Relaxed structures from a DFT study of CH3C(CH2)CH3 adsorbed on Al/Cu-terminated η2-CuAl(001) (axes b < c < a)

They can include metastable forms and reference structures, such as a clean host or a free molecule. Learned potentials proposed many of the starting structures, and made any amorphous part.

A slab (Al60C4Cu55H8), relaxed in rev-vdW-DF2 with the first 80 atoms held:
127
Lattice="11.861 0 0 -5.7262 10.3872 0 0 0 30" pbc="T T F"
Al 3.222 1.439 6
Cu 5.719 1.651 6.026
Al -0.295 3.516 6
Cu 2.202 3.728 6.026
Al 8.048 5.594 6
Cu -1.315 5.806 6.026
Al 4.531 7.671 6
Cu 7.028 7.883 6.026
Al 1.013 9.749 6
Cu 3.511 9.961 6.026
Al 8.217 1.863 6.053
Al 4.699 3.94 6.053
Al 1.182 6.018 6.053
Al -2.335 8.095 6.053
Al 6.008 10.173 6.053
Cu 1.074 1.818 7.314
Cu 9.417 3.895 7.314
Cu 5.9 5.973 7.314
Cu 2.382 8.05 7.314
Cu -1.135 10.128 7.314
Cu 10.333 1.429 7.399
Cu 6.815 3.507 7.399
Cu 3.298 5.584 7.399
Cu -0.219 7.662 7.399
Cu -3.737 9.739 7.399
Al 5.745 1.694 8.638
Al 2.228 3.772 8.638
Al -1.29 5.849 8.638
Al 7.054 7.926 8.638
Al 3.536 10.004 8.638
Al 2.954 0.985 8.86
Al -0.563 3.063 8.86
Al 7.78 5.14 8.86
Al 4.263 7.217 8.86
Al 0.745 9.295 8.86
Al 0.163 0.276 9.083
Al 8.507 2.353 9.083
Al 4.989 4.431 9.083
Al 1.472 6.508 9.083
Al -2.046 8.586 9.083
Cu 7.436 0.541 10.321
Cu 3.919 2.618 10.321
Cu 0.401 4.696 10.321
Cu -3.116 6.773 10.321
Cu 5.227 8.851 10.321
Cu 4.834 0.152 10.406
Cu 1.317 2.229 10.406
Cu -2.201 4.307 10.406
Cu 6.143 6.384 10.406
Cu 2.625 8.462 10.406
Al 9.552 0.107 11.668
Cu 0.189 0.319 11.694
Al 2.686 0.531 11.72
Al 6.035 2.185 11.668
Cu 8.532 2.397 11.694
Al -0.832 2.608 11.72
Al 2.517 4.262 11.668
Cu 5.015 4.474 11.694
Al 7.512 4.686 11.72
Al -1 6.34 11.668
Cu 1.497 6.551 11.694
Al 3.995 6.763 11.72
Al -4.518 8.417 11.668
Cu -2.02 8.629 11.694
Al 0.477 8.841 11.72
Cu 7.404 0.486 12.982
Cu 3.886 2.564 12.982
Cu 0.369 4.641 12.982
Cu -3.148 6.718 12.982
Cu 5.195 8.796 12.982
Cu 4.802 0.097 13.067
Cu 1.284 2.175 13.067
Cu -2.233 4.252 13.067
Cu 6.111 6.33 13.067
Cu 2.593 8.407 13.067
Al 0.214 0.362 14.305
Al 8.557 2.44 14.305
Al 5.04 4.517 14.305
Al 1.523 6.595 14.305
Al -1.995 8.672 14.305
Al 2.269 3.837 14.528
Al -1.247 5.914 14.526
Al 7.099 7.99 14.533
Al 3.599 10.088 14.504
Al 5.734 1.716 14.609
Al 2.941 1.047 14.744
Al 7.815 5.185 14.726
Al 0.791 9.304 14.716
Al -0.546 3.104 14.76
Al 4.292 7.265 14.751
Cu 6.774 3.368 15.998
Cu 7.659 0.95 16.059
Cu 10.2 1.312 16.103
Cu 3.212 5.444 16.064
Cu -0.312 7.516 16.066
Cu -3.809 9.601 16.073
Cu 4.205 3.041 16.187
Cu 0.644 5.115 16.174
Cu -2.846 7.215 16.186
Cu 5.486 9.286 16.164
Al 0.576 0.984 17.11
Al 5.415 5.116 17.099
Al 1.882 7.218 17.12
Al -1.579 9.365 17.119
Cu 3.079 1.154 17.244
Al -1.59 5.343 17.244
Cu 7.851 5.276 17.206
Cu 0.84 9.455 17.193
Cu -0.511 3.182 17.266
Al 2.001 3.377 17.302
Cu 4.35 7.37 17.253
Al 6.826 7.531 17.298
Al 3.294 9.636 17.251
Al 8.727 2.842 17.606
Al 5.669 1.449 17.652
C 6.422 2.201 19.374
H 8.321 0.226 19.488
C 7.953 2.391 19.465
H 5.913 3.18 19.473
C 8.605 1.137 20.049
H 7.856 4.524 20
H 9.706 1.202 20.068
H 6.064 1.584 20.224
C 8.286 3.582 20.381
H 9.375 3.731 20.484
H 8.259 0.968 21.088
H 7.872 3.415 21.394

A slab (Al60C4Cu55H8), relaxed in rev-vdW-DF2 with the first 80 atoms held:
127
Lattice="11.861 0 0 -5.7262 10.3872 0 0 0 30" pbc="T T F"
Al 3.222 1.439 6
Cu 5.719 1.651 6.026
Al -0.295 3.516 6
Cu 2.202 3.728 6.026
Al 8.048 5.594 6
Cu -1.315 5.806 6.026
Al 4.531 7.671 6
Cu 7.028 7.883 6.026
Al 1.013 9.749 6
Cu 3.511 9.961 6.026
Al 8.217 1.863 6.053
Al 4.699 3.94 6.053
Al 1.182 6.018 6.053
Al -2.335 8.095 6.053
Al 6.008 10.173 6.053
Cu 1.074 1.818 7.314
Cu 9.417 3.895 7.314
Cu 5.9 5.973 7.314
Cu 2.382 8.05 7.314
Cu -1.135 10.128 7.314
Cu 10.333 1.429 7.399
Cu 6.815 3.507 7.399
Cu 3.298 5.584 7.399
Cu -0.219 7.662 7.399
Cu -3.737 9.739 7.399
Al 5.745 1.694 8.638
Al 2.228 3.772 8.638
Al -1.29 5.849 8.638
Al 7.054 7.926 8.638
Al 3.536 10.004 8.638
Al 2.954 0.985 8.86
Al -0.563 3.063 8.86
Al 7.78 5.14 8.86
Al 4.263 7.217 8.86
Al 0.745 9.295 8.86
Al 0.163 0.276 9.083
Al 8.507 2.353 9.083
Al 4.989 4.431 9.083
Al 1.472 6.508 9.083
Al -2.046 8.586 9.083
Cu 7.436 0.541 10.321
Cu 3.919 2.618 10.321
Cu 0.401 4.696 10.321
Cu -3.116 6.773 10.321
Cu 5.227 8.851 10.321
Cu 4.834 0.152 10.406
Cu 1.317 2.229 10.406
Cu -2.201 4.307 10.406
Cu 6.143 6.384 10.406
Cu 2.625 8.462 10.406
Al 9.552 0.107 11.668
Cu 0.189 0.319 11.694
Al 2.686 0.531 11.72
Al 6.035 2.185 11.668
Cu 8.532 2.397 11.694
Al -0.832 2.608 11.72
Al 2.517 4.262 11.668
Cu 5.015 4.474 11.694
Al 7.512 4.686 11.72
Al -1 6.34 11.668
Cu 1.497 6.551 11.694
Al 3.995 6.763 11.72
Al -4.518 8.417 11.668
Cu -2.02 8.629 11.694
Al 0.477 8.841 11.72
Cu 7.404 0.486 12.982
Cu 3.886 2.564 12.982
Cu 0.369 4.641 12.982
Cu -3.148 6.718 12.982
Cu 5.195 8.796 12.982
Cu 4.802 0.097 13.067
Cu 1.284 2.175 13.067
Cu -2.233 4.252 13.067
Cu 6.111 6.33 13.067
Cu 2.593 8.407 13.067
Al 0.214 0.362 14.305
Al 8.557 2.44 14.305
Al 5.04 4.517 14.305
Al 1.523 6.595 14.305
Al -1.995 8.672 14.305
Al 5.784 1.76 14.538
Al 2.265 3.847 14.529
Al 7.098 7.992 14.535
Al 3.573 10.068 14.542
Al -1.258 5.899 14.561
Al -0.519 3.104 14.747
Al 7.794 5.198 14.745
Al 2.987 1.042 14.762
Al 4.297 7.272 14.759
Al 0.777 9.351 14.764
Cu 10.252 1.301 16.074
Cu 6.739 3.376 16.072
Cu 3.22 5.452 16.072
Cu -0.299 7.528 16.08
Cu -3.816 9.608 16.072
Cu 7.705 0.998 16.192
Cu 4.182 3.068 16.182
Cu 0.65 5.159 16.207
Cu -2.837 7.214 16.192
Cu 5.492 9.297 16.18
Al 0.59 1.006 17.119
Al 8.955 3.119 17.112
Al 5.423 5.164 17.118
Al 1.919 7.265 17.079
Al -1.605 9.339 17.087
Cu -0.466 3.236 17.248
Cu 7.881 5.312 17.245
Cu 3.05 1.157 17.271
Al 5.525 1.331 17.323
Al 1.998 3.392 17.292
Cu 4.368 7.387 17.269
Al 6.841 7.553 17.313
Cu 0.848 9.473 17.275
Al 3.323 9.639 17.329
Al -1.484 5.524 17.466
H -1.215 7.364 19.581
H 1.463 5.123 19.669
C -1.489 6.336 19.832
H -2.555 6.117 19.925
H 1.092 6.844 20.008
H -0.439 3.346 20.076
C -0.553 5.466 20.302
C 0.898 5.811 20.329
H -1.997 3.915 20.745
C -0.913 4.088 20.749
H 1.308 5.672 21.343
H -0.519 3.894 21.759

A slab (Al60C4Cu55H8), relaxed in rev-vdW-DF2 with the first 80 atoms held:
127
Lattice="11.861 0 0 -5.7262 10.3872 0 0 0 30" pbc="T T F"
Al 3.222 1.439 6
Cu 5.719 1.651 6.026
Al -0.295 3.516 6
Cu 2.202 3.728 6.026
Al 8.048 5.594 6
Cu -1.315 5.806 6.026
Al 4.531 7.671 6
Cu 7.028 7.883 6.026
Al 1.013 9.749 6
Cu 3.511 9.961 6.026
Al 8.217 1.863 6.053
Al 4.699 3.94 6.053
Al 1.182 6.018 6.053
Al -2.335 8.095 6.053
Al 6.008 10.173 6.053
Cu 1.074 1.818 7.314
Cu 9.417 3.895 7.314
Cu 5.9 5.973 7.314
Cu 2.382 8.05 7.314
Cu -1.135 10.128 7.314
Cu 10.333 1.429 7.399
Cu 6.815 3.507 7.399
Cu 3.298 5.584 7.399
Cu -0.219 7.662 7.399
Cu -3.737 9.739 7.399
Al 5.745 1.694 8.638
Al 2.228 3.772 8.638
Al -1.29 5.849 8.638
Al 7.054 7.926 8.638
Al 3.536 10.004 8.638
Al 2.954 0.985 8.86
Al -0.563 3.063 8.86
Al 7.78 5.14 8.86
Al 4.263 7.217 8.86
Al 0.745 9.295 8.86
Al 0.163 0.276 9.083
Al 8.507 2.353 9.083
Al 4.989 4.431 9.083
Al 1.472 6.508 9.083
Al -2.046 8.586 9.083
Cu 7.436 0.541 10.321
Cu 3.919 2.618 10.321
Cu 0.401 4.696 10.321
Cu -3.116 6.773 10.321
Cu 5.227 8.851 10.321
Cu 4.834 0.152 10.406
Cu 1.317 2.229 10.406
Cu -2.201 4.307 10.406
Cu 6.143 6.384 10.406
Cu 2.625 8.462 10.406
Al 9.552 0.107 11.668
Cu 0.189 0.319 11.694
Al 2.686 0.531 11.72
Al 6.035 2.185 11.668
Cu 8.532 2.397 11.694
Al -0.832 2.608 11.72
Al 2.517 4.262 11.668
Cu 5.015 4.474 11.694
Al 7.512 4.686 11.72
Al -1 6.34 11.668
Cu 1.497 6.551 11.694
Al 3.995 6.763 11.72
Al -4.518 8.417 11.668
Cu -2.02 8.629 11.694
Al 0.477 8.841 11.72
Cu 7.404 0.486 12.982
Cu 3.886 2.564 12.982
Cu 0.369 4.641 12.982
Cu -3.148 6.718 12.982
Cu 5.195 8.796 12.982
Cu 4.802 0.097 13.067
Cu 1.284 2.175 13.067
Cu -2.233 4.252 13.067
Cu 6.111 6.33 13.067
Cu 2.593 8.407 13.067
Al 0.214 0.362 14.305
Al 8.557 2.44 14.305
Al 5.04 4.517 14.305
Al 1.523 6.595 14.305
Al -1.995 8.672 14.305
Al 5.786 1.763 14.524
Al 2.265 3.833 14.533
Al -1.246 5.925 14.529
Al 7.098 8 14.531
Al 3.572 10.066 14.532
Al 2.981 1.029 14.747
Al -0.537 3.121 14.762
Al 7.813 5.197 14.766
Al 4.298 7.269 14.76
Al 0.772 9.342 14.754
Cu 10.251 1.29 16.069
Cu 6.734 3.368 16.074
Cu 3.215 5.448 16.068
Cu -0.328 7.543 16.097
Cu -3.788 9.585 16.1
Cu 7.694 0.979 16.172
Cu 4.18 3.058 16.173
Cu 0.661 5.138 16.18
Cu -2.858 7.21 16.174
Cu 5.488 9.291 16.178
Al 0.598 0.999 17.089
Al 8.93 3.066 17.124
Al 5.41 5.148 17.122
Al 1.89 7.232 17.109
Cu 3.048 1.142 17.24
Al 5.491 1.26 17.261
Cu -0.466 3.214 17.268
Al 2.008 3.388 17.313
Cu 7.871 5.293 17.279
Al -1.522 5.445 17.285
Cu 4.35 7.377 17.267
Al 6.818 7.531 17.289
Cu 0.835 9.45 17.254
Al 3.304 9.621 17.311
Al -1.669 9.234 17.389
H -2.387 7.55 19.505
H -0.671 8.229 19.775
C -1.749 8.402 19.757
H 1.653 0.257 19.913
H -4.331 8.876 20.04
H 4.023 1.21 20.317
C -2.28 9.53 20.299
C -3.755 9.724 20.437
H 5.375 0.075 20.61
C 4.309 0.258 20.797
H -4.017 9.862 21.5
H 4.155 0.392 21.882

A slab (Al60C4Cu55H8), relaxed in rev-vdW-DF2 with the first 80 atoms held:
127
Lattice="11.861 0 0 -5.7262 10.3872 0 0 0 30" pbc="T T F"
Al 3.222 1.439 6
Cu 5.719 1.651 6.026
Al -0.295 3.516 6
Cu 2.202 3.728 6.026
Al 8.048 5.594 6
Cu -1.315 5.806 6.026
Al 4.531 7.671 6
Cu 7.028 7.883 6.026
Al 1.013 9.749 6
Cu 3.511 9.961 6.026
Al 8.217 1.863 6.053
Al 4.699 3.94 6.053
Al 1.182 6.018 6.053
Al -2.335 8.095 6.053
Al 6.008 10.173 6.053
Cu 1.074 1.818 7.314
Cu 9.417 3.895 7.314
Cu 5.9 5.973 7.314
Cu 2.382 8.05 7.314
Cu -1.135 10.128 7.314
Cu 10.333 1.429 7.399
Cu 6.815 3.507 7.399
Cu 3.298 5.584 7.399
Cu -0.219 7.662 7.399
Cu -3.737 9.739 7.399
Al 5.745 1.694 8.638
Al 2.228 3.772 8.638
Al -1.29 5.849 8.638
Al 7.054 7.926 8.638
Al 3.536 10.004 8.638
Al 2.954 0.985 8.86
Al -0.563 3.063 8.86
Al 7.78 5.14 8.86
Al 4.263 7.217 8.86
Al 0.745 9.295 8.86
Al 0.163 0.276 9.083
Al 8.507 2.353 9.083
Al 4.989 4.431 9.083
Al 1.472 6.508 9.083
Al -2.046 8.586 9.083
Cu 7.436 0.541 10.321
Cu 3.919 2.618 10.321
Cu 0.401 4.696 10.321
Cu -3.116 6.773 10.321
Cu 5.227 8.851 10.321
Cu 4.834 0.152 10.406
Cu 1.317 2.229 10.406
Cu -2.201 4.307 10.406
Cu 6.143 6.384 10.406
Cu 2.625 8.462 10.406
Al 9.552 0.107 11.668
Cu 0.189 0.319 11.694
Al 2.686 0.531 11.72
Al 6.035 2.185 11.668
Cu 8.532 2.397 11.694
Al -0.832 2.608 11.72
Al 2.517 4.262 11.668
Cu 5.015 4.474 11.694
Al 7.512 4.686 11.72
Al -1 6.34 11.668
Cu 1.497 6.551 11.694
Al 3.995 6.763 11.72
Al -4.518 8.417 11.668
Cu -2.02 8.629 11.694
Al 0.477 8.841 11.72
Cu 7.404 0.486 12.982
Cu 3.886 2.564 12.982
Cu 0.369 4.641 12.982
Cu -3.148 6.718 12.982
Cu 5.195 8.796 12.982
Cu 4.802 0.097 13.067
Cu 1.284 2.175 13.067
Cu -2.233 4.252 13.067
Cu 6.111 6.33 13.067
Cu 2.593 8.407 13.067
Al 0.214 0.362 14.305
Al 8.557 2.44 14.305
Al 5.04 4.517 14.305
Al 1.523 6.595 14.305
Al -1.995 8.672 14.305
Al 5.782 1.758 14.542
Al 2.266 3.838 14.538
Al -1.253 5.924 14.53
Al 3.58 10.069 14.535
Al 7.086 7.976 14.561
Al 7.825 5.181 14.747
Al 4.276 7.276 14.745
Al 2.986 1.041 14.764
Al -0.531 3.119 14.762
Al 0.78 9.349 14.759
Cu 10.254 1.298 16.072
Cu 6.736 3.378 16.074
Cu 3.223 5.453 16.073
Cu -0.296 7.53 16.071
Cu -3.817 9.606 16.08
Cu 7.702 0.987 16.18
Cu 4.188 3.076 16.193
Cu 0.665 5.145 16.182
Cu -2.867 7.237 16.207
Cu 5.507 9.292 16.192
Al 0.605 1.03 17.087
Al 8.934 3.084 17.119
Al 5.438 5.197 17.113
Al 1.906 7.242 17.118
Al -1.596 9.345 17.075
Cu 7.879 5.314 17.248
Cu 4.364 7.39 17.245
Cu 3.057 1.164 17.274
Al 5.533 1.33 17.33
Cu -0.467 3.234 17.271
Al 2.008 3.409 17.323
Al -1.518 5.47 17.293
Cu 0.852 9.464 17.269
Al 3.325 9.631 17.314
Al 6.86 7.601 17.466
H -2.013 7.306 19.645
H -4.781 9.443 19.584
C 6.85 8.405 19.836
H 5.795 8.144 19.941
H -2.45 9.013 19.983
H 8.011 5.458 20.062
C -4.037 7.572 20.295
C -2.6 7.973 20.307
C 7.523 6.181 20.745
H 6.447 5.968 20.76
H -2.176 7.854 21.318
H 7.944 5.999 21.748
